Computed values

Formula, Symmetry, Method, Result
SnAuPdY, "F-43m, no. 216", r2SCAN, plasma frequency 5.48 eV; root mean square (RMS) electron velocity on the Fermi surface 8.25 ×10⁵ m/s; bulk resistivity × electron mean free path 14.2 ×10⁻¹⁶ Ω m²
La4SbSe2S, "Imma, no. 74", r2SCAN+rVV10, plasma frequency 3.03 eV; root mean square (RMS) electron velocity on the Fermi surface 4.57 ×10⁵ m/s; bulk resistivity × electron mean free path 26.3 ×10⁻¹⁶ Ω m²; lowest Drude plasma frequency 2.95 eV; highest plasma frequency ωp in any direction 3.09 eV; best-axis ρλ 24.7 ×10⁻¹⁶ Ω m²
AlMn2C, "R3m, no. 160", r2SCAN, plasma frequency 2.74 eV; root mean square (RMS) electron velocity on the Fermi surface 3.04 ×10⁵ m/s; bulk resistivity × electron mean free path 21.4 ×10⁻¹⁶ Ω m²; lowest Drude plasma frequency 2.32 eV; highest plasma frequency ωp in any direction 2.93 eV; best-axis ρλ 20.5 ×10⁻¹⁶ Ω m²
In7Sb, "Fm-3m, no. 225", r2SCAN, plasma frequency 6.82 eV; root mean square (RMS) electron velocity on the Fermi surface 10.1 ×10⁵ m/s; bulk resistivity × electron mean free path 11.7 ×10⁻¹⁶ Ω m²
La3SbTe2, P-3m1, r2SCAN+rVV10, plasma frequency 4.06 eV; root mean square (RMS) electron velocity on the Fermi surface 6.39 ×10⁵ m/s; bulk resistivity × electron mean free path 19.7 ×10⁻¹⁶ Ω m²; lowest Drude plasma frequency 3.93 eV; highest plasma frequency ωp in any direction 4.12 eV; best-axis ρλ 19.1 ×10⁻¹⁶ Ω m²
Hf8C3N4, "C2/m, no. 12", r2SCAN, plasma frequency 3.85 eV; root mean square (RMS) electron velocity on the Fermi surface 6.39 ×10⁵ m/s; bulk resistivity × electron mean free path 22.3 ×10⁻¹⁶ Ω m²; lowest Drude plasma frequency 3.64 eV; highest plasma frequency ωp in any direction 4.07 eV; best-axis ρλ 19.4 ×10⁻¹⁶ Ω m²
Sc2CuAu, P4/mmm, r2SCAN, plasma frequency 5.17 eV; root mean square (RMS) electron velocity on the Fermi surface 5.32 ×10⁵ m/s; bulk resistivity × electron mean free path 10.2 ×10⁻¹⁶ Ω m²; lowest Drude plasma frequency 4.99 eV; highest plasma frequency ωp in any direction 5.52 eV; best-axis ρλ 9.19 ×10⁻¹⁶ Ω m²
AuRhSnSe3, Cmcm, r2SCAN, plasma frequency 1.90 eV; root mean square (RMS) electron velocity on the Fermi surface 2.87 ×10⁵ m/s; bulk resistivity × electron mean free path 44.4 ×10⁻¹⁶ Ω m²; lowest Drude plasma frequency 1.39 eV; highest plasma frequency ωp in any direction 2.37 eV; best-axis ρλ 34.2 ×10⁻¹⁶ Ω m²
Al4InAu3Ca2, "P-4m2, no. 115", r2SCAN, plasma frequency 5.51 eV; root mean square (RMS) electron velocity on the Fermi surface 7.73 ×10⁵ m/s; bulk resistivity × electron mean free path 12.8 ×10⁻¹⁶ Ω m²; lowest Drude plasma frequency 4.37 eV; highest plasma frequency ωp in any direction 6.00 eV; best-axis ρλ 10.8 ×10⁻¹⁶ Ω m²
Heusler AlHfNi2, -, r2SCAN, plasma frequency 4.79 eV; root mean square (RMS) electron velocity on the Fermi surface 4.25 ×10⁵ m/s; bulk resistivity × electron mean free path 9.41 ×10⁻¹⁶ Ω m²
Nb15Ta, "Cmmm, no. 65", r2SCAN, plasma frequency 7.55 eV; root mean square (RMS) electron velocity on the Fermi surface 5.34 ×10⁵ m/s; bulk resistivity × electron mean free path 4.98 ×10⁻¹⁶ Ω m²; lowest Drude plasma frequency 7.13 eV; highest plasma frequency ωp in any direction 8.23 eV; best-axis ρλ 4.19 ×10⁻¹⁶ Ω m²
AuPtCa3, "P21/c, no. 14", r2SCAN, plasma frequency 2.46 eV; root mean square (RMS) electron velocity on the Fermi surface 3.57 ×10⁵ m/s; bulk resistivity × electron mean free path 30.7 ×10⁻¹⁶ Ω m²; lowest Drude plasma frequency 2.11 eV; highest plasma frequency ωp in any direction 2.75 eV; best-axis ρλ 24.4 ×10⁻¹⁶ Ω m²
Y5TaN6, C2/m, r2SCAN, plasma frequency 4.64 eV; root mean square (RMS) electron velocity on the Fermi surface 7.77 ×10⁵ m/s; bulk resistivity × electron mean free path 18.1 ×10⁻¹⁶ Ω m²; lowest Drude plasma frequency 4.44 eV; highest plasma frequency ωp in any direction 4.78 eV; best-axis ρλ 17.3 ×10⁻¹⁶ Ω m²
Ti2AgZn, P4mm, r2SCAN, plasma frequency 3.61 eV; root mean square (RMS) electron velocity on the Fermi surface 4.01 ×10⁵ m/s; bulk resistivity × electron mean free path 16.5 ×10⁻¹⁶ Ω m²; lowest Drude plasma frequency 3.48 eV; highest plasma frequency ωp in any direction 3.86 eV; best-axis ρλ 15.7 ×10⁻¹⁶ Ω m²
La7Zn3, C2/m, r2SCAN, plasma frequency 2.31 eV; root mean square (RMS) electron velocity on the Fermi surface 2.57 ×10⁵ m/s; bulk resistivity × electron mean free path 25.0 ×10⁻¹⁶ Ω m²; lowest Drude plasma frequency 1.92 eV; highest plasma frequency ωp in any direction 2.58 eV; best-axis ρλ 20.6 ×10⁻¹⁶ Ω m²
Pt3CeSi, "P4mm, no. 99", r2SCAN, plasma frequency 3.16 eV; root mean square (RMS) electron velocity on the Fermi surface 2.96 ×10⁵ m/s; bulk resistivity × electron mean free path 17.2 ×10⁻¹⁶ Ω m²; lowest Drude plasma frequency 2.81 eV; highest plasma frequency ωp in any direction 3.76 eV; best-axis ρλ 14.0 ×10⁻¹⁶ Ω m²
Ga6PdCa, "P4/mmm, no. 123", r2SCAN, plasma frequency 6.01 eV; root mean square (RMS) electron velocity on the Fermi surface 10.1 ×10⁵ m/s; bulk resistivity × electron mean free path 14.2 ×10⁻¹⁶ Ω m²; lowest Drude plasma frequency 4.21 eV; highest plasma frequency ωp in any direction 6.72 eV; best-axis ρλ 11.3 ×10⁻¹⁶ Ω m²
CoV2Ti8, "C2/m, no. 12", r2SCAN, plasma frequency 2.28 eV; root mean square (RMS) electron velocity on the Fermi surface 2.01 ×10⁵ m/s; bulk resistivity × electron mean free path 21.0 ×10⁻¹⁶ Ω m²; lowest Drude plasma frequency 2.02 eV; highest plasma frequency ωp in any direction 2.51 eV; best-axis ρλ 18.1 ×10⁻¹⁶ Ω m²
Au2Mg5Sr, "Immm, no. 71", r2SCAN, plasma frequency 5.51 eV; root mean square (RMS) electron velocity on the Fermi surface 7.57 ×10⁵ m/s; bulk resistivity × electron mean free path 13.0 ×10⁻¹⁶ Ω m²; lowest Drude plasma frequency 5.08 eV; highest plasma frequency ωp in any direction 6.02 eV; best-axis ρλ 10.8 ×10⁻¹⁶ Ω m²
Y2Co3Al, P63/mmc, r2SCAN, plasma frequency 2.55 eV; root mean square (RMS) electron velocity on the Fermi surface 2.67 ×10⁵ m/s; bulk resistivity × electron mean free path 24.5 ×10⁻¹⁶ Ω m²; lowest Drude plasma frequency 1.97 eV; highest plasma frequency ωp in any direction 3.43 eV; best-axis ρλ 16.4 ×10⁻¹⁶ Ω m²
Pt3Fe2, "Fdd2, no. 43", r2SCAN, plasma frequency 4.14 eV; root mean square (RMS) electron velocity on the Fermi surface 3.78 ×10⁵ m/s; bulk resistivity × electron mean free path 14.8 ×10⁻¹⁶ Ω m²; lowest Drude plasma frequency 3.89 eV; highest plasma frequency ωp in any direction 4.43 eV; best-axis ρλ 12.9 ×10⁻¹⁶ Ω m²
IrAl2, Pnma, r2SCAN, plasma frequency 4.82 eV; root mean square (RMS) electron velocity on the Fermi surface 7.74 ×10⁵ m/s; bulk resistivity × electron mean free path 16.8 ×10⁻¹⁶ Ω m²; lowest Drude plasma frequency 3.36 eV; highest plasma frequency ωp in any direction 6.76 eV; best-axis ρλ 9.10 ×10⁻¹⁶ Ω m²
Ag5Y6Sb, "Immm, no. 71", r2SCAN, plasma frequency 2.56 eV; root mean square (RMS) electron velocity on the Fermi surface 2.96 ×10⁵ m/s; bulk resistivity × electron mean free path 24.2 ×10⁻¹⁶ Ω m²; lowest Drude plasma frequency 2.27 eV; highest plasma frequency ωp in any direction 2.75 eV; best-axis ρλ 22.5 ×10⁻¹⁶ Ω m²
Ga2Ru2La7, "Imm2, no. 44", r2SCAN, plasma frequency 1.46 eV; root mean square (RMS) electron velocity on the Fermi surface 2.14 ×10⁵ m/s; bulk resistivity × electron mean free path 53.4 ×10⁻¹⁶ Ω m²; lowest Drude plasma frequency 1.04 eV; highest plasma frequency ωp in any direction 1.75 eV; best-axis ρλ 40.1 ×10⁻¹⁶ Ω m²
AlZn2Mg3Y3, "P-62m, no. 189", r2SCAN, plasma frequency 3.04 eV; root mean square (RMS) electron velocity on the Fermi surface 3.48 ×10⁵ m/s; bulk resistivity × electron mean free path 19.9 ×10⁻¹⁶ Ω m²; lowest Drude plasma frequency 2.68 eV; highest plasma frequency ωp in any direction 3.65 eV; best-axis ρλ 13.2 ×10⁻¹⁶ Ω m²
Mg3Sc2La, "P4/mmm, no. 123", r2SCAN, plasma frequency 2.66 eV; root mean square (RMS) electron velocity on the Fermi surface 2.83 ×10⁵ m/s; bulk resistivity × electron mean free path 21.8 ×10⁻¹⁶ Ω m²; lowest Drude plasma frequency 2.10 eV; highest plasma frequency ωp in any direction 2.91 eV; best-axis ρλ 18.2 ×10⁻¹⁶ Ω m²
Ca5Si4, C2/m, r2SCAN, plasma frequency 1.70 eV; root mean square (RMS) electron velocity on the Fermi surface 2.86 ×10⁵ m/s; bulk resistivity × electron mean free path 53.6 ×10⁻¹⁶ Ω m²; lowest Drude plasma frequency 1.07 eV; highest plasma frequency ωp in any direction 2.20 eV; best-axis ρλ 34.7 ×10⁻¹⁶ Ω m²
AuAgTeSe3, "P21/m, no. 11", r2SCAN+rVV10, plasma frequency 0.40 eV; root mean square (RMS) electron velocity on the Fermi surface 2.53 ×10⁵ m/s; bulk resistivity × electron mean free path 827 ×10⁻¹⁶ Ω m²; lowest Drude plasma frequency 0.34 eV; highest plasma frequency ωp in any direction 0.44 eV; best-axis ρλ 686 ×10⁻¹⁶ Ω m²
ZrRu3Ga2, P-3m1, r2SCAN, plasma frequency 4.26 eV; root mean square (RMS) electron velocity on the Fermi surface 4.09 ×10⁵ m/s; bulk resistivity × electron mean free path 12.4 ×10⁻¹⁶ Ω m²; lowest Drude plasma frequency 3.72 eV; highest plasma frequency ωp in any direction 4.50 eV; best-axis ρλ 11.4 ×10⁻¹⁶ Ω m²
Ga3Rh4Ni, "R-3m, no. 166", r2SCAN, plasma frequency 3.91 eV; root mean square (RMS) electron velocity on the Fermi surface 4.05 ×10⁵ m/s; bulk resistivity × electron mean free path 17.2 ×10⁻¹⁶ Ω m²; lowest Drude plasma frequency 3.45 eV; highest plasma frequency ωp in any direction 4.13 eV; best-axis ρλ 14.8 ×10⁻¹⁶ Ω m²
Pd7Mg12Sr2, "P-6, no. 174", r2SCAN, plasma frequency 4.00 eV; root mean square (RMS) electron velocity on the Fermi surface 6.17 ×10⁵ m/s; bulk resistivity × electron mean free path 20.1 ×10⁻¹⁶ Ω m²; lowest Drude plasma frequency 3.57 eV; highest plasma frequency ωp in any direction 4.75 eV; best-axis ρλ 15.1 ×10⁻¹⁶ Ω m²
Zn4Y, "I4/mmm, no. 139", r2SCAN, plasma frequency 4.60 eV; root mean square (RMS) electron velocity on the Fermi surface 7.80 ×10⁵ m/s; bulk resistivity × electron mean free path 19.0 ×10⁻¹⁶ Ω m²; lowest Drude plasma frequency 4.15 eV; highest plasma frequency ωp in any direction 5.40 eV; best-axis ρλ 14.1 ×10⁻¹⁶ Ω m²